{"formula": "Pm2S", "sg": "P-3m1", "xc": "r2SCAN+rVV10", "remark": "4f moments left out", "magnetic moment [μB per atom]": 0.00}
{"formula": "Na3N", "sg": "Fm-3m", "xc": "DFT (r2SCAN)", "magnetic moment [μB per atom]": 0.00}
{"formula": "Ag3Cu4F12", "sg": "I4mm, No. 107", "xc": "DFT (r2SCAN)", "remark": "the magnetic order is undecided", "magnetic moment [μB per atom]": 0.03}
{"formula": "V11Al5", "sg": "Pm-3m, No. 221", "xc": "DFT (r2SCAN)", "magnetic moment [μB per atom]": 0.00}